When MgMnO2 (magnesium manganese oxide) (Cm, monoclinic) is calculated with PBE (remark: not the ground state; doubtful: the gap is so narrow that the bands may be inverted), the electron band mass is 0.24 m_0.